Compound, Symmetry, Theory, Shear elastic modulus [GPa], Tensile modulus [GPa], Poisson's ratio ν, Theoretical density [g/cm^3], Hydrostatic bulk modulus [GPa], Universal elastic anisotropy index, measured
ζ-Cu10Sn3, P6_3/m, r²SCAN, 49.4, 131, 0.33, 9.13, 129, 0.13, "Cu10Sn3 (ζ-bronze, P63): density 8.95 g/cm³ (directly measured density)"
La2O2(CN2) (lanthanum dioxymonocyanamide), P6_3/mmc, r²SCAN, 18.1, 51.3, 0.42, 4.99, 105, 11, -
BaPtIn3, I4mm, r²SCAN, 23.3, 61.9, 0.33, 8.32, 58.2, 0.49, -
Cr4ZnGeC2, P-6m2, r²SCAN, 78.3, 193, 0.23, 6.40, 119, 0.08, -